berlinite (AlPO4) (P3221): calculated and measured properties

Density. Calculations give 2.557 g/cm³ with GGA-PBEsol, 2.62 g/cm³ with derived from the RPA on the volume (on r²SCAN's orbitals) and 2.69 g/cm³ with r²SCAN+rVV10. Experiment gives 2.56 g/cm³ (berlinite), 2.62 g/cm³ (berlinite (trigonal), from lattice parameters) and 2.57 g/cm³ (printed as specific gravity).

Lattice constant a. Calculations give 4.987 Å with GGA-PBEsol. Measurements give 4.943 Å (berlinite, 293 K), 4.942 Å (berlinite, 298 K, X-ray diffraction), 4.943 Å (berlinite (trigonal)) and 4.927 Å (α-quartz structure, 173 K, diffraction).

Static dielectric constant. Calculations give 4.641 with GGA-PBEsol. Measurements give 4.6 (single crystal, along a, clamped) and 4.62 (berlinite, single crystal, along c, constant stress).